Relaxed structures from a DFT study of the gas-phase ligand exchange RhF6 + SiH2I2 → RhF5I + SiH2FI

They can include metastable forms and fragments. Learned potentials proposed many of the starting structures.

An intermediate (6 F, 2 H, 2 I, 1 Rh and 1 Si atoms, quartet), relaxed in ωB97X-D3(BJ):
12
pbc="F F F"
Rh -0.445 0.974 0.232
F -1.531 2.46 0.013
F 0.838 1.749 -1.022
F -1.241 0.007 -1.138
F -1.507 0.246 1.532
F 0.765 -0.799 0.383
F 0.565 1.984 1.567
I 1.313 3.841 0.169
Si 0.232 -2.168 -0.393
H -1.145 -2.421 0.041
H 0.475 -1.983 -1.828
I 1.681 -3.889 0.444
